Calculated properties

LAK on r²SCAN geometries predicts that an In atom (neighbours O at 2.03, 2.13, 2.17 and 2.22 Å; H at 1.78 Å; nearest metal Zn at 3.02 Å; 1.78 Å from the defect) at an O vacancy holding two H (charge +2; as one H on metal and a hydroxyl; the missing O was bonded to 3 In; nearest metals In at 2.0 Å, In at 2.1 Å, In at 2.3 Å, Zn at 3.1 Å and In at 3.2 Å) in amorphous InGaZnO4 (remark: such values missed their lab check, which had only other elements; a learned potential made the glass) has a C_Q(¹¹⁵In) of 410 MHz and an asymmetry parameter of the nuclear quadrupole interaction of 0.83.